Simulation summary

formula & space group & case & functional & result \\
\hline
Fe7Ni2 & Fmmm, no. 69 & - & r2SCAN & largest atomic moment 2.97 μB; magnetisation 2.34 T; size of the spin polarisation at Fermi level 62 %; lead of parallel spins over the best other order 97 meV per magnetic atom \\
Ti2Sn3 & P4/m & start: r²SCAN & G0W0@r2SCAN & lifetime of electrons at 2 eV by G0W0 2.47 fs; inelastic mean free path of electrons at 2 eV by G0W0 0.6 nm; lifetime of holes at 2 eV by G0W0 4.9 fs; inelastic mean free path of holes at 2 eV by G0W0 2.5 nm; inelastic mean free path of electrons at 5 eV by G0W0 0.5 nm \\
TiTa3B4 & Pmm2 & - & r2SCAN & volume 11.0 Å³ per atom \\
Hf3N2 & P-3m1, no. 164 & no spin & r2SCAN & density 13.57 g/cm³; cohesive energy 7.31 eV/atom; states at Fermi level 0.506 per eV per atom \\